First-principles data

We ran PBEsol+D3(BJ) on Al2Cd2S2Se3 in P-3m1, no. 164 and found that its ΔHf is -0.7 eV atom⁻¹.
When Al2CaPtZn in I4mm, no. 107 is calculated with r²SCAN-L, the ΔHf is -0.7 eV atom⁻¹.
When CuMoRu in I4mm, no. 107 is calculated with r²SCAN-L, the ΔHf is 0.2 eV atom⁻¹.
We ran AM05 on Hg3PbS3Te in Pmn21 (remark: doubtful: it includes the strain energy of another functional's geometry) and found that its ΔHf is -0.2 eV atom⁻¹.
When Hf2PtSe4Te2 in Cm, no. 8 is calculated with r²SCAN+D3(BJ), the ΔHf is -1.0 eV atom⁻¹.
When Ag2MgSe4Si in I-4, no. 82 is calculated with WC, the ΔHf is -0.5 eV atom⁻¹.
We ran r2SCAN meta-GGA on Si6CGe5 in C2 and found that its ΔHf is 0.1 eV atom⁻¹.
We ran r2SCAN meta-GGA on LuGa2AlO6 in R-3 and found that its ΔHf is -2.7 eV atom⁻¹.
We ran PBEsol+D3(BJ) on ordered Mg0.75Zn0.25Au in P4/mmm, no. 123 (remark: doubtful: it includes the strain energy of another functional's geometry) and found that its ΔHf is -0.5 eV atom⁻¹.
We ran HSE06 hybrid DFT on ordered In0.25Ga0.5Al0.25Sb in P3m1, no. 156 and found that its ΔHf is -0.2 eV atom⁻¹.
We ran rev-vdW-DF2 on Al3As4Sb in P3m1, no. 156 and found that its ΔHf is -0.2 eV atom⁻¹.
When As2HgK2Na2 in R-3m, no. 166 is calculated with DFT (PBEsol), the ΔHf is -0.4 eV atom⁻¹.
We ran DFT (PBEsol) on Mg2PtZn in P4/mmm and found that its ΔHf is -0.5 eV atom⁻¹.
We ran PET-OMAD-S (machine-learned potential) on Ca2HgNAs in P4/mmm and found that its ΔHf is -0.7 eV atom⁻¹.
We ran DFT-LDA on AgAs2In3Te2 in P-4m2, no. 115 and found that its ΔHf is -0.2 eV atom⁻¹.
We ran vdW-DF3-opt2 on Mg2Cd2S3Te in R3m and found that its ΔHf is -0.9 eV atom⁻¹.
We ran r2SCAN meta-GGA on BaO6SrWZn in F-43m, no. 216 and found that its ΔHf is -2.7 eV atom⁻¹.
We ran DFT (PBEsol) on ordered In1.5Ga0.5NSb in Cm, no. 8 and found that its ΔHf is 0.1 eV atom⁻¹.
When Ir9Nb2Ti in P-3m1, no. 164 is calculated with DFT (PBEsol), the ΔHf is -0.7 eV atom⁻¹.
We ran HSE06 hybrid DFT on Nb3Bi in Pm-3n and found that its ΔHf is -0.1 eV atom⁻¹.
When BaYNi2Si2 in P4mm is calculated with r2SCAN meta-GGA (remark: doubtful: it relaxed to a cell whose proportions differ from the given one's by over 8%), the ΔHf is -0.6 eV atom⁻¹.
We ran r2SCAN meta-GGA on CuPt3Al8 in Pm-3m and found that its ΔHf is -0.8 eV atom⁻¹.
When GaRu2Ti3 in P4/mmm, no. 123 is calculated with MS-B86bl, the ΔHf is -0.7 eV atom⁻¹.
When LaLuSbTe in R3m, no. 160 is calculated with MS1, the ΔHf is -1.3 eV atom⁻¹.